HSE06 hybrid DFT gives C on Al's site in InAl3As4 (P-43m) (an ordered alloy) a d_min(C–As), q = +1 of 2.10 Å, a carbon displacement from the lattice site in the +1 charge state of 0.02 Å, a d_min(C–As), q = 0 of 2.15 Å, a carbon displacement from the lattice site in the 0 charge state of 0.01 Å, a d_min(C–As), q = -1 of 2.21 Å and a carbon displacement from the lattice site in the -1 charge state of 0.01 Å.